Computed values

DFT-PBE gives the (101) surface of KFe2As2 [I4/mmm, no. 139] (3.6 Å film) a density of electronic states g(E) within roughly 0.2 eV on either side of the Fermi level of 0.646 states/eV per atom, a DOS spin polarization near EF of -75.76 % and a largest local magnetic moment (spin contribution) of 2.146 μ_B.
GFN1-xTB (tight binding) gives SnGe2Si21 [Cmm2, no. 35] a GH of 31.99 GPa, a Young's modulus E in the Hill approximation of 84.32 GPa, a maximum zone-centre phonon frequency ω_max of the modelled cell of 467.6 cm^-1, an energy relative to the composition-weighted average of GeSi7 and SnSi7 in their Cmm2 forms of -13.48 meV/atom, a VRH Poisson's ratio of 0.318 and a hardness (Vickers, empirical estimate) of 4.831 GPa.
PBE0@PBE predicts that the (110) surface of ZnCdTe2 [I-42d, no. 122] (4.5 Å film) has a theoretical minimum direct band gap of 3.616 eV.
LDA (VWN) gives the (001) surface of rock-salt titanium carbide (13.0 Å film) a density of electronic states g(E) within roughly 0.2 eV on either side of the Fermi level of 0.137 states/eV per atom.
LDA (VWN) predicts that a two-dimensional crystal of tungsten disulfide [P63/mmc, no. 194] (2 layers) has a me* of 0.59 mₑ.
HSE06@PBE gives In2PAs [P3m1] a theoretical energy band gap of 0.75 eV.
HSEsol predicts that the (11-20) surface of Al2NP [P3m1, no. 156] (6.9 Å film) has a theoretical energy band gap of 2.36 eV.
PET-OMat-S (machine-learned potential) gives a two-dimensional crystal of nickel selenide [P4/nmm, no. 129] (1 layer) (remark: doubtful: it includes the strain energy of another functional's geometry) a formation energy of -0.19 eV/atom.